Computed values

[HISS] monoclinic HfO2 (space group P21/c), interstitial Ta, net spin 1 μB at charge -2 and 0 μB at charge -3 (remark: one charge is never the lowest (negative U); such values missed their lab check): E_rel (q = -2, from the q = -3 geometry) = 0.74 eV, Huang–Rhys factor on the q = -2 potential energy surface, starting from the q = -3 structure = 32, effective vibrational quantum ħΩ at charge -2 along the generalized coordinate Q between charge states -2 and -3 = 16 meV, E_rel (q = -3, from the q = -2 geometry) = 0.99 eV, Huang–Rhys factor on the q = -3 potential energy surface, starting from the q = -2 structure = 45, effective vibrational quantum ħΩ at charge -3 along the generalized coordinate Q between charge states -2 and -3 = 17 meV
[r2SCAN] alpha-quartz SiO2 (space group P3221), interstitial Si, net spin 0 μB at charge +4 and 1 μB at charge +3, in a metastable form at charge +4 (remark: a lower electronic state was found; one charge is never the lowest (negative U); an unsure charge correction; such values missed their lab check): E_rel (q = +4, from the q = +3 geometry) = 2.80 eV, E_rel (q = +3, from the q = +4 geometry) = 2.51 eV
[DD-r²SCAN] diamond cubic Si, zinc at a substitutional site, net spin 1 μB at charge -1 and 0 μB at charge -2 (remark: this level is far from its measurements; such values missed their lab check): E_rel (q = -1, from the q = -2 geometry) = 0.10 eV, Huang–Rhys factor on the q = -1 potential energy surface, starting from the q = -2 structure = 4.2, effective vibrational quantum ħΩ at charge -1 along the generalized coordinate Q between charge states -1 and -2 = 23 meV, E_rel (q = -2, from the q = -1 geometry) = 0.15 eV, Huang–Rhys factor on the q = -2 potential energy surface, starting from the q = -1 structure = 5.5, effective vibrational quantum ħΩ at charge -2 along the generalized coordinate Q between charge states -1 and -2 = 27 meV
[HISS] beta-Si3N4, yttrium incorporated on the silicon sublattice, net spin 1 μB at charge -2 and 0 μB at charge -3, in a metastable form at charge -2 (remark: one charge is never the lowest (negative U); such values missed their lab check): E_rel (q = -2, from the q = -3 geometry) = 2.05 eV, Huang–Rhys factor on the q = -2 potential energy surface, starting from the q = -3 structure = 46, effective vibrational quantum ħΩ at charge -2 along the generalized coordinate Q between charge states -2 and -3 = 42 meV, E_rel (q = -3, from the q = -2 geometry) = 1.90 eV, Huang–Rhys factor on the q = -3 potential energy surface, starting from the q = -2 structure = 45, effective vibrational quantum ħΩ at charge -3 along the generalized coordinate Q between charge states -2 and -3 = 39 meV